First-principles data

the reaction Ru(tmm)(CO)3* → Ru(tmm)(CO)2* + CO* on Ru(10-15) (tmm: trimethylenemethane) was studied in RPBE//rev-vdW-DF2 (remark: an earlier saddle may be higher; it probably has a faster way to split; the saddle is mainly another motion than the bond's breaking), where its activation energy (Ea) relative to the adsorbed reactant state equals 0.27 eV and its transition-state energy referenced to the vapor-phase reactant equals -1.97 eV.

Within rev-vdW-DF2, the reaction MoO2I2* → MoO2I* + I* on Mo(110) precovered with 8.9 C per nm² (1.12 nm² cell) (remark: this method missed its lab check on clean surfaces' barriers; the surface itself rearranges; the layer rearranges into a higher form than its reference, and a lower one may exist; it may split as it lands; the layer has a lower arrangement that the search missed; may include a further rebuilding of the surface) is found to have an activation energy (Ea) relative to the adsorbed reactant state of 0.25 eV.